Computed values

Formula, Space group, Case, Method, Remark, Result, experiment
Ca2MnO3, Immm, -, DFT (PBEsol), -, optical absorption threshold at 10 per micron 3.256 eV; spectral reflectance at 589 nm 16.66 %; index of refraction at 589 nm 2.376; optical extinction coefficient at a wavelength of 589 nm 0.073; index of refraction at 193 nm 2.104; optical extinction coefficient at a wavelength of 193 nm 0.947, -
Fr2TeCl6, "Fm-3m, cubic", "under biaxial strain of +2.4% in the (110) plane, other dimensions fixed", CAM-B3LYP, -, optical absorption threshold at 10 per micron 6.365 eV; spectral reflectance at 589 nm 7.261 %; index of refraction at 589 nm 1.738; optical extinction coefficient at a wavelength of 589 nm 0.000; index of refraction at 193 nm 2.667; optical extinction coefficient at a wavelength of 193 nm 0.243, -
ZnO2 (zinc peroxide), "Pa-3, cubic", uniaxial [110] strain of +2%, DD-PBE0, -, optical absorption threshold at 10 per micron 5.294 eV; spectral reflectance at 589 nm 8.405 %; index of refraction at 589 nm 1.817; optical extinction coefficient at a wavelength of 589 nm 0.000; index of refraction at 193 nm 1.996; optical extinction coefficient at a wavelength of 193 nm 0.273, -
BiVO4, Cmcm, -, optPBE-vdW, -, optical absorption threshold at 10 per micron 2.698 eV; spectral reflectance at 589 nm 20.41 %; index of refraction at 589 nm 2.648; optical extinction coefficient at a wavelength of 589 nm 0.003; index of refraction at 193 nm 1.827; optical extinction coefficient at a wavelength of 193 nm 2.020, "BiVO4 (phase not stated): refractive index = 2.45 (at 670 nm, mean index)"
GeSe2 (germanium diselenide), "P4_12_12, tetragonal", -, HSE06 hybrid DFT, -, optical absorption threshold at 10 per micron 2.736 eV; spectral reflectance at 589 nm 24.89 %; index of refraction at 589 nm 2.991; optical extinction coefficient at a wavelength of 589 nm 0.000; index of refraction at 193 nm 1.981; optical extinction coefficient at a wavelength of 193 nm 1.786, "GeSe2 (phase not stated): refractive index = 2.83 (at 589 nm, middle principal value)"
SiO2 (silica), "P6_322, hexagonal", uniaxial [11-20] strain of -2.4%, TASK, -, optical absorption threshold at 10 per micron 10.85 eV; spectral reflectance at 589 nm 2.488 %; index of refraction at 589 nm 1.375; optical extinction coefficient at a wavelength of 589 nm 0.000; index of refraction at 193 nm 1.431; optical extinction coefficient at a wavelength of 193 nm 0.000, unstrained SiO2 (amorphous): refractive index = 1.46 (glass)
Li2TaBiO6, R3, +4.5% shear strain between [0001] and [11-20], r2SCAN meta-GGA, -, optical absorption threshold at 10 per micron 2.655 eV; spectral reflectance at 589 nm 20.45 %; index of refraction at 589 nm 2.651; optical extinction coefficient at a wavelength of 589 nm 0.008; index of refraction at 193 nm 1.871; optical extinction coefficient at a wavelength of 193 nm 1.454, -
Be2ZnS3, "Cc, monoclinic", -, DFT (PBEsol), -, optical absorption threshold at 10 per micron 4.399 eV; spectral reflectance at 589 nm 19.51 %; index of refraction at 589 nm 2.582; optical extinction coefficient at a wavelength of 589 nm 0.000; index of refraction at 193 nm 3.187; optical extinction coefficient at a wavelength of 193 nm 2.475, -
Al2In3Sb5, "R3m, rhombohedral", -, M08-SO, -, optical absorption threshold at 10 per micron 2.922 eV; spectral reflectance at 589 nm 29.52 %; index of refraction at 589 nm 3.379; optical extinction coefficient at a wavelength of 589 nm 0.008; index of refraction at 193 nm 1.741; optical extinction coefficient at a wavelength of 193 nm 2.961, -
PtZr2S6, "P-31m, trigonal", "under biaxial strain of +2% in the (0001) plane, other dimensions fixed", r²SCAN+D3(BJ), -, optical absorption threshold at 10 per micron 1.790 eV; spectral reflectance at 589 nm 40.77 %; index of refraction at 589 nm 3.865; optical extinction coefficient at a wavelength of 589 nm 1.559; index of refraction at 193 nm 1.730; optical extinction coefficient at a wavelength of 193 nm 1.614, -
YAgS2, "R3m, rhombohedral", -, SCAN, -, optical absorption threshold at 10 per micron 2.884 eV; spectral reflectance at 589 nm 22.92 %; index of refraction at 589 nm 2.837; optical extinction coefficient at a wavelength of 589 nm 0.000; index of refraction at 193 nm 2.465; optical extinction coefficient at a wavelength of 193 nm 1.882, -
Al7N3Sb2As2, "P1, triclinic", with the lattice vectors of Ga7N3Sb2As2, r2SCAN meta-GGA, -, optical absorption threshold at 10 per micron 1.986 eV; spectral reflectance at 589 nm 35.32 %; index of refraction at 589 nm 3.827; optical extinction coefficient at a wavelength of 589 nm 0.606; index of refraction at 193 nm 1.752; optical extinction coefficient at a wavelength of 193 nm 2.267, -
ZrGa2O5, "Cmcm, orthorhombic", -, r2SCAN meta-GGA, -, optical absorption threshold at 10 per micron 5.242 eV; spectral reflectance at 589 nm 11.18 %; index of refraction at 589 nm 2.005; optical extinction coefficient at a wavelength of 589 nm 0.000; index of refraction at 193 nm 2.233; optical extinction coefficient at a wavelength of 193 nm 0.916, -
GaGeP, P3m1, -, OFR2, -, optical absorption threshold at 10 per micron 2.112 eV; spectral reflectance at 589 nm 41.92 %; index of refraction at 589 nm 4.627; optical extinction coefficient at a wavelength of 589 nm 0.449; index of refraction at 193 nm 1.093; optical extinction coefficient at a wavelength of 193 nm 2.703, -
Sr4Al2Ge2AsP, Pm, -, mTASK, -, optical absorption threshold at 10 per micron 1.627 eV; spectral reflectance at 589 nm 25.05 %; index of refraction at 589 nm 2.745; index of refraction at 193 nm 1.726; optical extinction coefficient at a wavelength of 193 nm 1.829, -
Na4TaNb3N8, P-4, -, HSE06 hybrid DFT, -, optical absorption threshold at 10 per micron 3.698 eV; spectral reflectance at 589 nm 18.75 %; index of refraction at 589 nm 2.527; optical extinction coefficient at a wavelength of 589 nm 0.000; index of refraction at 193 nm 2.230; optical extinction coefficient at a wavelength of 193 nm 1.153, -
Sn3GeTe4, "P2/c, monoclinic", uniaxial [001] strain of +1.5%, r2SCAN meta-GGA, -, optical absorption threshold at 10 per micron 0.804 eV; spectral reflectance at 589 nm 70.55 %; index of refraction at 589 nm 3.401; optical extinction coefficient at a wavelength of 589 nm 5.180; index of refraction at 193 nm 1.377; optical extinction coefficient at a wavelength of 193 nm 1.685, -
CaWO4, I41/a, -, DFT (PBEsol), -, optical absorption threshold at 10 per micron 4.429 eV; spectral reflectance at 589 nm 15.07 %; index of refraction at 589 nm 2.269; optical extinction coefficient at a wavelength of 589 nm 0.000; index of refraction at 193 nm 2.227, "refractive index = 1.918 (scheelite, at 589 nm)"
Al4InAs4Sb, "I-4m2, tetragonal", at p = 8 GPa, r2SCAN meta-GGA, -, optical absorption threshold at 10 per micron 3.000 eV; spectral reflectance at 589 nm 29.31 %; index of refraction at 589 nm 3.360; optical extinction coefficient at a wavelength of 589 nm 0.046; index of refraction at 193 nm 1.502, -
CuF3, C2/m, +3% shear strain between [010] and [001], HSE06+D3(BJ), doubtful: the result may have an error that comes from the set-up or the analysis, optical absorption threshold at 10 per micron 4.032 eV; spectral reflectance at 589 nm 8.699 %; index of refraction at 589 nm 1.837; index of refraction at 193 nm 0.673; optical extinction coefficient at a wavelength of 193 nm 0.946, -
Sc3AsS3, Cm, -, r2SCAN meta-GGA, -, optical absorption threshold at 10 per micron 2.751 eV; spectral reflectance at 589 nm 23.00 %; index of refraction at 589 nm 2.843; optical extinction coefficient at a wavelength of 589 nm 0.007; index of refraction at 193 nm 1.361; optical extinction coefficient at a wavelength of 193 nm 1.296, -
Rb2Al2As2O, C2/m, -, HSE06 hybrid DFT, -, optical absorption threshold at 10 per micron 3.571 eV; spectral reflectance at 589 nm 17.95 %; index of refraction at 589 nm 2.470; optical extinction coefficient at a wavelength of 589 nm 0.000; index of refraction at 193 nm 1.982; optical extinction coefficient at a wavelength of 193 nm 1.708, -
CdMgSe2, "Amm2, orthorhombic", "(100) biaxial strain, ε = -0.5%", r2SCAN meta-GGA, -, optical absorption threshold at 10 per micron 3.267 eV; spectral reflectance at 589 nm 19.64 %; index of refraction at 589 nm 2.586; optical extinction coefficient at a wavelength of 589 nm 0.118; index of refraction at 193 nm 2.263; optical extinction coefficient at a wavelength of 193 nm 1.447, -
Pb2Zn2SeTe3, P-4m2, -, r²SCANh, -, optical absorption threshold at 10 per micron 1.954 eV; spectral reflectance at 589 nm 32.74 %; index of refraction at 589 nm 3.550; optical extinction coefficient at a wavelength of 589 nm 0.640; index of refraction at 193 nm 1.361; optical extinction coefficient at a wavelength of 193 nm 2.033, -
HgAg2SiS4, "Pmn2_1, orthorhombic", "(001) biaxial strain, ε = -4.5%", r2SCAN meta-GGA, -, optical absorption threshold at 10 per micron 2.344 eV; spectral reflectance at 589 nm 25.76 %; index of refraction at 589 nm 3.028; optical extinction coefficient at a wavelength of 589 nm 0.300; index of refraction at 193 nm 2.190; optical extinction coefficient at a wavelength of 193 nm 1.600, -
TiFeLaBaO6, "I-4, tetragonal", -, r2SCAN meta-GGA, not the ground state, optical absorption threshold at 10 per micron 2.562 eV; spectral reflectance at 589 nm 22.38 %; index of refraction at 589 nm 2.793; optical extinction coefficient at a wavelength of 589 nm 0.073; index of refraction at 193 nm 1.890; optical extinction coefficient at a wavelength of 193 nm 1.081, -
InSe, P41212, -, r2SCAN meta-GGA, -, optical absorption threshold at 10 per micron 2.108 eV; spectral reflectance at 589 nm 32.33 %; index of refraction at 589 nm 3.571; optical extinction coefficient at a wavelength of 589 nm 0.460; index of refraction at 193 nm 1.253; optical extinction coefficient at a wavelength of 193 nm 1.509, -
beta-silver aluminate, -, -, v2-sregTM, -, optical absorption threshold at 10 per micron 3.758 eV; spectral reflectance at 589 nm 12.66 %; index of refraction at 589 nm 2.093; optical extinction coefficient at a wavelength of 589 nm 0.137; index of refraction at 193 nm 2.132; optical extinction coefficient at a wavelength of 193 nm 0.783, -
MgB2GeO6, "R-3, rhombohedral", -, DD-RSH-CAM, -, optical absorption threshold at 10 per micron 9.778 eV; spectral reflectance at 589 nm 5.783 %; index of refraction at 589 nm 1.633; optical extinction coefficient at a wavelength of 589 nm 0.000; index of refraction at 193 nm 1.730; optical extinction coefficient at a wavelength of 193 nm 0.000, -
SnSeO5, C2/c, at 1.5 GPa, DFT (PBEsol), -, optical absorption threshold at 10 per micron 3.379 eV; spectral reflectance at 589 nm 13.50 %; index of refraction at 589 nm 2.162; optical extinction coefficient at a wavelength of 589 nm 0.004; index of refraction at 193 nm 1.934; optical extinction coefficient at a wavelength of 193 nm 0.627, -
CsICl6, "R-3, rhombohedral", -, TASK, -, optical absorption threshold at 10 per micron 3.179 eV; spectral reflectance at 589 nm 13.17 %; index of refraction at 589 nm 2.139; optical extinction coefficient at a wavelength of 589 nm 0.000; index of refraction at 193 nm 0.000; optical extinction coefficient at a wavelength of 193 nm 1.120, -
CdCu2SiSe2Te2, "C2, monoclinic", -, r2SCAN meta-GGA, -, optical absorption threshold at 10 per micron 1.835 eV; spectral reflectance at 589 nm 32.57 %; index of refraction at 589 nm 3.448; optical extinction coefficient at a wavelength of 589 nm 0.817; index of refraction at 193 nm 1.898; optical extinction coefficient at a wavelength of 193 nm 2.066, -